DD-r2SCAN run on monoclinic hafnium dioxide, complex of a substitutional zirconium impurity at the hafnium site and a vacancy on the oxygen sublattice, O site in a shell of 3 Hf, mean radius 2.08 Å, charge states +2 and +1 with net moments of 0 μB and 1 μB respectively (remark: from an extrapolated curve; such barriers missed their lab check, and real ones can be far lower) finished: classical electron-capture energy barrier from the crossing of the configuration-coordinate curves, initial charge +2 = 0.45 eV
HSE06 on r2SCAN geometries run on a-InGaZnO4 cooled at a rate of 270 × 10¹² K/s, O atom (bonded to 2 In and 1 Ga; 3.61 Å from the defect) at interstitial H (charge -1; as H on metal; nearest metals Zn at 1.7 Å, In at 1.8 Å, Zn at 2.9 Å, Ga at 3.2 Å and In at 3.4 Å) (remark: such values missed their lab check; a learned potential made the glass; usually not the lowest form at this charge; includes a lasting rearrangement of the glass) finished: ¹⁷O NMR quadrupolar coupling parameter C_Q = 5.63 MHz
PBEsol on r2SCAN geometries run on Ag on Ta's site in amorphous Ta50Si20N30, mean over sites (remark: not checked against measurements; a learned potential made the glass) finished: substitutional energy with respect to bulk silver and bulk tantalum = 2.29 eV
r2SCAN+rVV10 run on a-SiCN:H with 39 at.% H (modeled as Si36N22C28H54), reaction Si-CH3 + CH3OH → Si-OCH3 + CH4 of one molecule with one Si-CH3 bond, attack on Si bonded to 3 N and 1 C, cleaving one typical 1.86 Å bond to C that carries 3 H and 1 Si, at 109°, 112° and 113° to that bond (remark: not checked against measurements; the glass is a bond-switching model) finished: pre-reactive complex energy relative to the separated reactants (free molecule and empty glass) = -0.60 eV
ωB97M-V/C-PCM//B3LYP-D4 run on the aqueous cleavage of the Si-O bond of Si(OSiH3)F2-OSiH3 (a cluster model of SiO2) by HF with acetic acid, 3 further explicit waters, etchant at 1 mol/L, its parts already together, associative path (remark: this method missed its lab check; in ωB97M-V/SMD it lies below a neighboring minimum, so is no barrier from that side) finished: ΔG‡ of the second TS (Si–O scission with H transfer, 25 °C) measured from the separated reactants = 42.2 kJ mol⁻¹
r2SCAN on r2SCAN+rVV10 geometries run on uncovered (110) face of molybdenum, surface Mo atom (bonded to 10 Mo, and to Al of the adsorbate; level with the adsorbate-free surface's top heavy atom) beside reacted AlMe2Cl (split into C2H6Al (on Mo) and Cl (on Mo)), θ = 0.89 nm⁻² (remark: other products may be lower) finished: ground-state partial charge on Mo from Bader analysis = -0.28 e, final-state Bader charge of Mo, including the core-hole charge = -0.75 e
DFT (PBEsol) run on (0001) face of beta-Si3N4 carrying 6.0 NH2 sites and 6.0 NH sites per nm², band of the N-H stretch of hydrogen-bonded NH2 bonded to two Si (the higher in wavenumber of 2 such; one mode per cell) at the reacting site before the step N-MoF5* + NH3 → N-MoF4(NH2)* + HF (earlier: MoF6 binds at N-H and loses F as HF; one surface proton had also moved), lateral cell size 1.5 nm² finished: bond length averaged over the stretching bonds = 1.068 Å
optB88-vdW//rev-vdW-DF2 run on atomic N adlayer on Al/Ir-terminated IrAl(110), simulation cell of 1.02 nm² in the surface plane (remark: not checked against measurements) finished: average formation energy per adsorbate with respect to N2 gas, 1.0 adsorbates/nm² = 0.02 eV, average formation energy per adsorbate with respect to N2 gas, 3.9 adsorbates/nm² = 0.10 eV
transition-state theory on HSE06-D3(BJ)//r2SCAN+rVV10 run on silanol-terminated SiO2(101) in the α-cristobalite structure, α_OH = 4.9 OH/nm² (single silanols only), reaction O-Zr(NMe2)3* → O-ZrH(NMe2)2* + MeN=CH2 (β-hydride elimination; following O-H* + Zr(NMe2)4 → O-Zr(NMe2)3* + HNMe2; the grafted Zr is bonded to one O and one OH of the surface), 1.63 nm² slab cell (remark: not checked against measurements; the products lie above the transition state) finished: log10[k(100 °C)/s⁻¹] = -10.4, log10[k(200 °C)/s⁻¹] = -5.6, log10[k(300 °C)/s⁻¹] = -2.5, log10[k(400 °C)/s⁻¹] = -0.3
DFT (r2SCAN) run on Hf-doped wurtzite AlN with Hf on 12.5% of cation sites and charge-compensating vacancies on 4.17% of cation sites, zero stress, one Al40Hf6N48 SQS supercell, best unconstrained minimum-energy path found for switching 48 f.u. (remark: not checked against measurements) finished: ferroelectric switching barrier = 66.4 meV per formula unit
optB88-vdW//rev-vdW-DF2 run on the reaction Ti(CH3CH(CH3)O)3(NH)* → Ti(CH3CH(CH3)O)3N* + H* on N/Ti-terminated TiN(100) (remark: this method puts whole depositions too far uphill) finished: ΔE of reaction with adsorbates at infinite separation = 0.90 eV
r2SCAN ΔSCF on r2SCAN+rVV10 geometries run on Ir(111), with a quarter layer of O in fcc hollows (2×2), C atom (bonded to 3 H and C; one of 3 alike) of intact adsorbed GaEt3, coverage 0.98 per nm² (remark: not checked against measurements; at best metastable, as a reacted form is lower) finished: C 1s binding energy shift relative to C bonded to 3 H and C in gas-phase triethylgallium, after adding the work function of the adsorbate-free surface = -1.26 eV, initial-state part of the C 1s shift (relative to C bonded to 3 H and C in gaseous GaEt3, after adding the adsorbate-free surface's work function) = 1.51 eV, final-state (screening) part of the C 1s shift (relative to C bonded to 3 H and C in gaseous GaEt3, after adding the adsorbate-free surface's work function) = -2.77 eV
RPBE//r2SCAN+rVV10 run on Cl-covered Si(111), reaction SiH3(g) + Cl* → SiH3Cl(g) (abstraction by a radical) at a surface Si atom, 1.15 nm² cell (remark: not checked against measurements) finished: reactant adsorption energy (negative if bound) = 0.06 eV, overall reaction energy ΔE (isolated reactants → isolated products) = -0.81 eV, E(adsorbed products before desorption) − E(separated reactants) = -0.67 eV, energy change on desorption of the product molecule (adsorbed → gas) = -0.14 eV
DFT (r2SCAN) run on interstitial F at the coincidence interface of C54 TiSi2(001) with Ta-terminated WC-type TaN(0001), 1.38 nm² per solute atom, 7:19 coincidence of surface unit cells, 4.2° in-plane rotation, strain in TaN of -1.2% and -1.8%, a-axis shortest and c-axis longest (remark: not checked against measurements; an idealized interface, with no sites tried inside the TaN; the host has moments that may be an artifact) finished: minimum segregation energy over all sites, referenced to an interstitial site in bulk TiSi2 (negative = attractive) = -2.82 eV
DFT (r2SCAN) run on Mn segregant at the coincidence interface between Rh(111) and β-Si3N4(0001), one solute atom per 1.56 nm², with Si3N4 strained 2% and 2% to fit a 25:3 surface-cell match at 30° rotation (remark: this method missed its lab check; an idealized interface, with no sites tried inside the Si3N4; the host has moments that may be an artifact; includes a transfer of charge that parted faces wouldn't have) finished: Rice-Wang strengthening energy per solute atom (positive = strengthening, negative = embrittling), solute remaining on the Si3N4 surface = 0.28 eV, segregation-induced change in W_sep per unit area (solute staying on the Si3N4 fracture surface) = 0.03 J/m²
HISS run on monoclinic zirconium oxide (P2_1/c), substitutional lithium impurity at the zirconium site, total spin moment of 1 μB in the 0 charge state and 0 μB in the -1 charge state (remark: this method missed its lab check) finished: acceptor ionization energy (0/−1) = 2.09 eV, transition level ε(0/−1) measured down from the CBM = 4.04 eV
detailed balance with unit sticking on r2SCAN+rVV10//rev-vdW-DF2 run on CH3Cl adsorbed on Al-terminated Al3Ta(110) (remark: the same calculation in rev-vdW-DF2 missed its lab check on binding energies) finished: log10 of the desorption rate constant in s⁻¹ at 200 °C = 11.2, log10 of the desorption rate constant in s⁻¹ at 300 °C = 11.7, log10 of the desorption rate constant in s⁻¹ at 400 °C = 12.0
r2SCAN+rVV10 run on octafluorocyclobutane adsorbed on a free monolayer of h-BN, coverage 0.74 per nm², intact (remark: not checked against measurements) finished: binding energy to the surface (negative if bound) = -0.33 eV
harmonic transition-state theory on rev-vdW-DF2 run on I elimination from cyclo[CH(SiI2)CHCHCHCH]* to give cyclo[CH(SiI)CHCHCHCH]* + I* on the Si-terminated (112) face of tetragonal MoSi2 (remark: this method missed its lab check on barriers; the surface itself rearranges) finished: log10 of the forward rate constant in s⁻¹ at 200 °C = 7.4, log10 of the forward rate constant in s⁻¹ at 300 °C = 8.3, log10 of the forward rate constant in s⁻¹ at 400 °C = 8.9, log10(k_rev/s⁻¹) at 300 °C, per site at unit coverages = 6.0
DFT (r2SCAN) run on amorphous oxide with a metal composition of In:Ga:Zn = 3:1:1, Ga atom (bonded to 5 O at 1.84 to 2.20 Å), quenched sample no. 2, free of defects (remark: such values missed their lab check; a learned potential made the glass) finished: ⁷¹Ga C_Q = 13.2 MHz, electric-field-gradient (EFG) asymmetry η = 0.48
rev-vdW-DF2 run on H2O* on O-precovered Ru(10-15), 8.9 O nm⁻², simulation cell of 1.35 nm² in the surface plane (remark: the layer rearranges into a higher form than its reference, and a lower one may exist; the search may have missed a lower arrangement of the layer) finished: adsorbate net charge from Bader charge analysis = 0.11 e, change in surface work function after adsorption = -0.13 eV, highest harmonic wavenumber of the adsorbate = 3314 1/cm
LAK on r2SCAN geometries run on heavily antimony-doped silicon (Fd-3m, 3.12% of sites substituted, 1.5×10²¹ cm⁻³), periodically repeated neutral dopants, lattice constants fixed at the undoped r2SCAN values, no SOC (remark: the same calculation in HSE06 missed its lab check) finished: calculated band gap change of the undoped host at the same electron concentration in a jellium background = -0.009 eV, m*_opt (undoped host + jellium, same electron concentration) = 0.388 m0, intraband plasma frequency of the pure host at equal electron doping with a homogeneous neutralizing background = 2.35 eV
BEEF-vdW on rescaled rev-vdW-DF2 geometries run on migration of the N atom from a deeper site toward the Si-terminated (111) surface of NiSi2, 2.0 N atoms/nm², from the lowest-energy site at a depth of 2.58–5.16 Å to the lowest-energy site within 2.58 Å below the surface (remark: not checked against measurements; a whole plane shifted sideways, so it may depend on the slab's size; a lower minimum on the inner side makes the barrier from there higher) finished: overall energy barrier without zero-point correction = 0.40 eV
rev-vdW-DF2 run on the reaction Al(dmap)I* → Al(dmap)* + I* on Al-terminated θ-CuAl2(001), dmap: 1-dimethylamino-2-propoxide (remark: this method puts whole depositions too far uphill) finished: ΔE of reaction with adsorbates at infinite separation = 0.30 eV